compound & space group & case & theory & remark & result \\
\hline
HfZrO$_4$ & Pc & Al at the Zr position adjacent to H in an interstitial position, polar orthorhombic phase, Hf and Zr in alternate (001) planes, charge 0, C1 symmetry, local vibrational mode: the highest of 2 found about its light atoms, mainly a stretch of O-H & r2SCAN meta-GGA & further local modes may be missing; rough, as the stretch pulls hard on its neighbours & isotope shift of the harmonic wavenumber (D in place of the defect's H) -946.9 cm-1; harmonic H/D wavenumber ratio (D in place of the defect's H) 1.375; isotope shift of the harmonic wavenumber (¹⁸O in place of ¹⁶O at an O 0.98 Å from the defect's H) -10.7 cm-1 \\
cubic diamond (C) & - & C self-interstitial adjacent to the C self-interstitial, charge +1, C2h symmetry, local vibrational mode: the 2nd highest of 5 found about its light atoms, shared by the defect's C and C & r2SCAN meta-GGA & the defect has a further local mode, which wasn't calculated & isotope shift of the harmonic wavenumber (¹³C in place of ¹²C at both of the defect's C) -42.5 cm-1 \\
monoclinic ZrO$_2$ & - & N at the O position adjacent to H in an interstitial position, charge +2, at a 3-fold site of O, C1 symmetry, local vibrational mode: the 2nd highest of 3, a bend or wag of H across its bond to N & r2SCAN meta-GGA & - & isotope shift of the harmonic wavenumber (D in place of the defect's H) -384.3 cm-1; harmonic H/D wavenumber ratio (D in place of the defect's H) 1.357; isotope shift of the harmonic wavenumber (¹⁵N in place of ¹⁴N at the defect's N) -2.1 cm-1; isotope shift of the harmonic wavenumber (¹⁸O in place of ¹⁶O at an O 1.48 Å from the defect's N) -2.8 cm-1 \\
InGaZnO$_4$ & P2/m & F in an interstitial position adjacent to H in an interstitial position, Ga and Zn ordered in rows, charge 0, C1 symmetry, local vibrational mode: the 2nd highest of 6, a bend or wag of H across its bond to O & r2SCAN meta-GGA & - & isotope shift of the harmonic wavenumber (¹⁸O in place of ¹⁶O at an O 0.97 Å from the defect's H) -3.0 cm-1 \\
diamond cubic Si & Fd-3m & interstitial F next to interstitial O, charge -1, Cs symmetry, local vibrational mode: the highest of 2, an asymmetric Si-O-Si stretch & r2SCAN meta-GGA & - & isotope shift of the harmonic wavenumber (¹⁸O in place of ¹⁶O at the defect's O) -43.2 cm-1 \\
4H-SiC & P63mc & N on C's site next to S on C's site, 4H polytype, charge +1, Cs symmetry, local vibrational mode: the 2nd highest of 2, in a phonon gap & r2SCAN meta-GGA & its lab check passed, but had no case like this & isotope shift of the harmonic wavenumber (¹⁵N in place of ¹⁴N at the defect's N) -12.9 cm-1; isotope shift of the harmonic wavenumber (³⁰Si in place of ²⁸Si at a Si 1.87 Å from the defect's N) -2.1 cm-1 \\
monoclinic HfO$_2$ & - & Sn at the Hf position adjacent to H in an interstitial position, charge +1, C1 symmetry, local vibrational mode: the highest of 2, mainly a stretch of O-H & r2SCAN meta-GGA & - & isotope shift of the harmonic wavenumber (D in place of the defect's H) -959.4 cm-1; harmonic H/D wavenumber ratio (D in place of the defect's H) 1.375; isotope shift of the harmonic wavenumber (¹⁸O in place of ¹⁶O at an O 0.98 Å from the defect's H) -11.0 cm-1 \\
corundum (Al$_2$O$_3$) & - & C at the Al position adjacent to C at the Al position, charge +2, Ci symmetry, local vibrational mode: the 6th highest of 6, mostly of atoms other than the defect's C and C & r2SCAN meta-GGA & its lab check passed, but had no case like this & isotope shift of the harmonic wavenumber (¹³C in place of ¹²C at both of the defect's C) -1.3 cm-1 \\
wurtzite GaN & P63mc & interstitial N, charge 0, Cs symmetry, local vibrational mode: the 2nd highest of 4, mostly of atoms other than the defect's N & r2SCAN meta-GGA & - & isotope shift of the harmonic wavenumber (¹⁵N in place of ¹⁴N at an N 1.35 Å from the defect's N) -23.0 cm-1 \\
bixbyite In2O3 & Ia-3 & interstitial H next to interstitial O, charge +1, C1 symmetry, local vibrational mode: the 4th highest of 4, mainly a stretch of O-O & r2SCAN meta-GGA & its lab check passed, but had no case like this & isotope shift of the harmonic wavenumber (¹⁸O in place of ¹⁶O at the defect's O) -25.2 cm-1; isotope shift of the harmonic wavenumber (¹⁸O in place of ¹⁶O at an O 1.48 Å from the defect's O) -25.4 cm-1 \\
2H-WSe$_2$ & - & N at the Se position adjacent to H in an interstitial position, 2H polytype, at the measured lattice, charge 0, C3v symmetry, local vibrational mode: the 4th highest of 5, 2-fold degenerate & r2SCAN meta-GGA & - & isotope shift of the harmonic wavenumber (D in place of the defect's H) -35.3 cm-1; harmonic H/D wavenumber ratio (D in place of the defect's H) 1.070; isotope shift of the harmonic wavenumber (¹⁵N in place of ¹⁴N at the defect's N) -15.8 cm-1 \\
zinc-blende SiGe & - & Ga at the Si position adjacent to H in an interstitial position, an ordered alloy, charge 0, Cs symmetry, local vibrational mode: the 3rd highest of 4 found about its light atoms, mostly of atoms other than the defect's H, in a phonon gap & r2SCAN meta-GGA & its lab check passed, but had no case like this & isotope shift of the harmonic wavenumber (D in place of the defect's H) -2.1 cm-1; harmonic H/D wavenumber ratio (D in place of the defect's H) 1.007 \\